DFT results

At the r2SCAN level, intermetallic La2Zn2Al [Cmmm] shows a Vzz(La) of 15.6 ×10²¹ V/m², a ηQ(La) of 0.02, an absolute value of eQV_zz/h at the lanthanum nucleus of 77.7 MHz, a highest La NQR frequency of 16.7 MHz, a Vzz(Zn) of 5.31 ×10²¹ V/m² and a ηQ(Zn) of 0.22.

According to r2SCAN, intermetallic EuAu2In4 [Pnma] has a Vzz(Eu) of 7.61 ×10²¹ V/m², a ηQ(Eu) of 0.52, an absolute value of eQV_zz/h at the europium nucleus of 166 MHz and a highest Eu NQR frequency of 47.6 MHz.

At the r2SCAN+U level, barium tungsten fluoride (BaWF6) [C2/m] shows a Vzz(Ba) of -7.35 ×10²¹ V/m², a ηQ(Ba) of 0.86, an absolute value of eQV_zz/h at the barium nucleus of 41.9 MHz, a highest Ba NQR frequency of 23.4 MHz, a Vzz(W) of -25.0 ×10²¹ V/m² and a ηQ(W) of 0.26.

At the r2SCAN+U level, Tl2Fe(SO4)2·6H2O Tutton salt shows a Vzz(Tl) of -3.68 ×10²¹ V/m², a ηQ(Tl) of 0.57, a Vzz(Fe) of 17.6 ×10²¹ V/m², a ηQ(Fe) of 0.26, a Vzz(S) of -0.77 ×10²¹ V/m² and a ηQ(S) of 0.59.

At the r2SCAN level, intermetallic Y2ScIn [P4/mmm] shows a Vzz(In) of -2.73 ×10²¹ V/m², a ηQ(In) of 0.00, an absolute value of eQV_zz/h at the indium nucleus of 51.0 MHz and a highest In NQR frequency of 8.50 MHz.

According to r2SCAN, PtGe13Si17P [Pm] has a Vzz(P) of -5.32 ×10²¹ V/m² and a ηQ(P) of 0.34.

At the r2SCAN level, La2ScSnC [P4/mmm] shows a Vzz(La) of -29.6 ×10²¹ V/m², a ηQ(La) of 0.00, an absolute value of eQV_zz/h at the lanthanum nucleus of 148 MHz, a highest La NQR frequency of 31.6 MHz, a Vzz(Sc) of -13.6 ×10²¹ V/m² and a ηQ(Sc) of 0.00.

At the r2SCAN level, intermetallic Hf2Cu2Be15 [R-3m] shows a Vzz(Hf) of -7.97 ×10²¹ V/m², a ηQ(Hf) of 0.00, an absolute value of eQV_zz/h at the hafnium nucleus of 650 MHz, a highest Hf NQR frequency of 139 MHz, a Vzz(Cu) of -2.94 ×10²¹ V/m² and a ηQ(Cu) of 0.00.

According to r2SCAN, ZrOF2 [Pnna] has a Vzz(Zr) of 6.37 ×10²¹ V/m², a ηQ(Zr) of 0.74, an absolute value of eQV_zz/h at the zirconium nucleus of 27.1 MHz, a highest Zr NQR frequency of 7.49 MHz, a Vzz(O) of 1.20 ×10²¹ V/m² and a ηQ(O) of 0.82.

According to r2SCAN, Mg2(O2)F5 [Cmmm] has a Vzz(Mg) of -0.50 ×10²¹ V/m², a ηQ(Mg) of 0.02, an absolute value of eQV_zz/h at the magnesium nucleus of 2.39 MHz, a highest Mg NQR frequency of 0.717 MHz, a Vzz(O) of -15.6 ×10²¹ V/m² and a ηQ(O) of 0.18.

According to r2SCAN, intermetallic Zr2MnFe [P4/mmm] has a Vzz(Zr) of -0.61 ×10²¹ V/m², a ηQ(Zr) of 0.00, an absolute value of eQV_zz/h at the zirconium nucleus of 2.61 MHz, a highest Zr NQR frequency of 0.783 MHz, a Vzz(Mn) of -0.04 ×10²¹ V/m² and a Vzz(Fe) of 0.21 ×10²¹ V/m².

According to r2SCAN, ScGe2TaO8 [I-4m2] has a Vzz(Sc) of 5.85 ×10²¹ V/m², a ηQ(Sc) of 0.00, an absolute value of eQV_zz/h at the scandium nucleus of 31.1 MHz, a highest Sc NQR frequency of 6.67 MHz, a Vzz(Ta) of 17.1 ×10²¹ V/m² and a ηQ(Ta) of 0.00.

At the r2SCAN level, intermetallic Sr2Ag4Zn3Ga [P-4m2] shows a Vzz(Sr) of 0.83 ×10²¹ V/m², a ηQ(Sr) of 0.42, an absolute value of eQV_zz/h at the strontium nucleus of 6.11 MHz, a highest Sr NQR frequency of 1.00 MHz, a Vzz(Ga) of -1.90 ×10²¹ V/m² and a ηQ(Ga) of 0.00.

According to r2SCAN, intermetallic HfZrCuZn [P4mm] has a Vzz(Zn) of -1.10 ×10²¹ V/m², a ηQ(Zn) of 0.04, an absolute value of eQV_zz/h at the zinc nucleus of 3.23 MHz and a highest Zn NQR frequency of 0.969 MHz.

At the r2SCAN+rVV10 level, zinc telluride (ZnTe) [P6422] shows a Vzz(Zn) of 3.69 ×10²¹ V/m², a ηQ(Zn) of 0.46, an absolute value of eQV_zz/h at the zinc nucleus of 10.9 MHz, a highest Zn NQR frequency of 3.14 MHz, a Vzz(Te) of -10.4 ×10²¹ V/m² and a ηQ(Te) of 0.73.

At the r2SCAN level, Pd7AgGe2 [I4/mmm] shows a Vzz(Ag) of 0.93 ×10²¹ V/m², a ηQ(Ag) of 0.00, a Vzz(Ge) of -0.36 ×10²¹ V/m², a ηQ(Ge) of 0.00, an absolute value of eQV_zz/h at the germanium nucleus of 1.73 MHz and a highest Ge NQR frequency of 0.288 MHz.

At the r2SCAN level, Rh5Zn4Ge [P4/mmm] shows a Vzz(Ge) of -2.63 ×10²¹ V/m², a ηQ(Ge) of 0.00, an absolute value of eQV_zz/h at the germanium nucleus of 12.5 MHz and a highest Ge NQR frequency of 2.08 MHz.

At the r2SCAN level, RhAsSe [Pca21] shows a Vzz(Rh) of -3.71 ×10²¹ V/m², a ηQ(Rh) of 0.23, a Vzz(As) of 23.5 ×10²¹ V/m², a ηQ(As) of 0.00, an absolute value of eQV_zz/h at the arsenic nucleus of 177 MHz and a highest As NQR frequency of 88.3 MHz.

According to r2SCAN+rVV10, sodium silver strontium bromide (NaAgSrBr4) [Imma] has a Vzz(Sr) of 1.44 ×10²¹ V/m², a ηQ(Sr) of 0.81, an absolute value of eQV_zz/h at the strontium nucleus of 10.6 MHz and a highest Sr NQR frequency of 1.67 MHz.

According to r2SCAN, intermetallic TiCu2Zn2 [Immm] has a Vzz(Ti) of -5.78 ×10²¹ V/m², a ηQ(Ti) of 0.30, an absolute value of eQV_zz/h at the titanium nucleus of 34.5 MHz, a highest Ti NQR frequency of 7.33 MHz, a Vzz(Cu) of 0.91 ×10²¹ V/m² and a ηQ(Cu) of 0.26.

According to r2SCAN, BaB2O4 [Pbcn] has a Vzz(Ba) of 4.35 ×10²¹ V/m², a ηQ(Ba) of 0.48, an absolute value of eQV_zz/h at the barium nucleus of 24.8 MHz, a highest Ba NQR frequency of 12.9 MHz, a Vzz(B) of 2.51 ×10²¹ V/m² and a ηQ(B) of 0.54.

At the r2SCAN+rVV10 level, HgSbI [C2/m] shows a Vzz(Sb) of -15.1 ×10²¹ V/m², a ηQ(Sb) of 0.62, an absolute value of eQV_zz/h at the antimony nucleus of 199 MHz, a highest Sb NQR frequency of 56.0 MHz, a Vzz(I) of -21.3 ×10²¹ V/m² and a ηQ(I) of 0.01.

At the r2SCAN level, Sc5P4Se [I4/m] shows a Vzz(P) of -0.72 ×10²¹ V/m², a ηQ(P) of 0.09, a Vzz(Se) of -1.80 ×10²¹ V/m² and a ηQ(Se) of 0.00.

According to r2SCAN, Hf2Ti4Ga3N3 [C2/c] has a Vzz(Hf) of 3.32 ×10²¹ V/m², a ηQ(Hf) of 0.09, an absolute value of eQV_zz/h at the hafnium nucleus of 270 MHz and a highest Hf NQR frequency of 57.9 MHz.

At the r2SCAN level, Zr2Cr2Ge2C [C2/m] shows a Vzz(C) of -2.16 ×10²¹ V/m² and a ηQ(C) of 0.23.

At the r2SCAN+rVV10 level, barium lanthanum zinc selenide (Ba2LaZnSe5) [Cmc21] shows a Vzz(La) of -8.67 ×10²¹ V/m², a ηQ(La) of 0.35, an absolute value of eQV_zz/h at the lanthanum nucleus of 43.2 MHz, a highest La NQR frequency of 9.14 MHz, a Vzz(Zn) of 2.28 ×10²¹ V/m² and a ηQ(Zn) of 0.61.

At the r2SCAN+rVV10 level, cobalt iridium telluride (CoIrTe4) [P2/m] shows a Vzz(Co) of 2.38 ×10²¹ V/m², a ηQ(Co) of 0.30, an absolute value of eQV_zz/h at the cobalt nucleus of 24.1 MHz and a highest Co NQR frequency of 5.13 MHz.

According to r2SCAN+rVV10, TlBiCdCl6 [P-31c] has a Vzz(Cd) of -0.153 ×10²¹ V/m², a ηQ(Cd) of 0.00, a Vzz(Cl) of -8.55 ×10²¹ V/m², a ηQ(Cl) of 0.56, an absolute value of eQV_zz/h at the chlorine nucleus of 16.9 MHz and a highest Cl NQR frequency of 8.87 MHz.

At the r2SCAN level, intermetallic UGa3 [Pm-3m] shows a Vzz(U) of 0.00 ×10²¹ V/m², a Vzz(Ga) of 9.44 ×10²¹ V/m², a ηQ(Ga) of 0.00, an absolute value of eQV_zz/h at the gallium nucleus of 39.0 MHz and a highest Ga NQR frequency of 19.5 MHz.

According to r2SCAN+U, Sr7CaMn2Fe6O24 [Amm2] has a Vzz(Ca) of -0.75 ×10²¹ V/m², a ηQ(Ca) of 0.87, an absolute value of eQV_zz/h at the calcium nucleus of 0.742 MHz, a highest Ca NQR frequency of 0.146 MHz, a Vzz(Mn) of 1.21 ×10²¹ V/m² and a ηQ(Mn) of 0.04.

According to r2SCAN+U+rVV10, thallium manganese palladium chloride (TlMnPdCl6) [P1] has a Vzz(Tl) of -9.34 ×10²¹ V/m², a ηQ(Tl) of 0.92, a Vzz(Mn) of -0.95 ×10²¹ V/m², a ηQ(Mn) of 0.71, an absolute value of eQV_zz/h at the manganese nucleus of 7.56 MHz and a highest Mn NQR frequency of 2.10 MHz.

According to r2SCAN+U, V(PO4)Cl [C2/c] has a Vzz(V) of -4.27 ×10²¹ V/m², a ηQ(V) of 0.86, an absolute value of eQV_zz/h at the vanadium nucleus of 5.37 MHz, a highest V NQR frequency of 1.06 MHz, a Vzz(P) of -2.89 ×10²¹ V/m² and a ηQ(P) of 0.99.